Computed values

crystal; symmetry; functional; remark; result
AgPdY₂; Amm2, #38; DFT-PBEsol; without LO-TO splitting; top zone-centre optical mode 176 cm⁻¹
HfPtS₃Se; Cm, #8; HISS; -; calculated band gap Eg 1.47 eV